First-principles data

We ran r2SCAN + T-matrix and Boltzmann transport on Cr on Si's site in beta-Si3N4 (P63/m) (neutral, 2 unpaired electrons, 1e20 defects/cm³, averaged over directions) (remark: this method missed its lab check; leaves out scattering by the defect's spin or reorientation; this method makes the pure crystal's conductivity far too high) and found that its κ$_{L}$ (300 K, boundary MFP 20 nm) is 18.6 W/m·K, its κ$_{L}$ (300 K, boundary MFP 100 nm) is 36.8 W/m·K and its κ$_{L}$ (300 K, boundary MFP 1000 nm) is 67.3 W/m·K. We ran PBEsol (partly with r2SCAN force constants) + T-matrix and Boltzmann transport on a Be-on-Si substitution (Be$_{Si}$) in zincblende SiC (charge state -1, 1 unpaired electron, free-carrier scattering neglected, defect concentration 1 × 10²⁰ cm⁻³) (remark: the same calculation in r2SCAN missed its lab check on dopants that give free carriers; the defect's scattering is probably a little low; leaves out scattering by the defect's spin or reorientation; may not be converged in the phonon mesh; from a small supercell, whose images affect the defect strongly; sensitive to a small gap between the defect's levels) and found that its lattice thermal conductivity κ$_{L}$ at 300 K including only the force-constant perturbation of the defect is 253 W/m·K. When a Nb-on-Ga substitution (Nb$_{Ga}$) in zincblende GaAs (neutral defect with 2 unpaired electrons, concentration 1 × 10²⁰ cm⁻³) is calculated with HSE06 (partly with r2SCAN force constants) + T-matrix and Boltzmann transport (remark: the same calculation in r2SCAN missed its lab check; leaves out scattering by the defect's spin or reorientation; from a small supercell, whose images affect the defect strongly), the κ$_{lat}$ at 300 K with the defects modeled as pure mass disorder is 43.7 W/m·K and the lattice thermal conductivity κ$_{L}$ at 300 K including only the force-constant perturbation of the defect is 33.6 W/m·K. We ran r2SCAN + T-matrix and Boltzmann transport on Ca on Al's site in alpha-Al2O3 (R-3c) (charge -1, no free-carrier scattering, 1e20 defects/cm³, averaged over directions) (remark: this method missed its lab check on dopants that give free carriers; the defect's scattering is probably a little low) and found that its κ$_{L}$ (300 K, boundary MFP 20 nm) is 11.2 W/m·K, its κ$_{L}$ (300 K, boundary MFP 100 nm) is 17.8 W/m·K and its κ$_{L}$ (300 K, boundary MFP 1000 nm) is 26.2 W/m·K.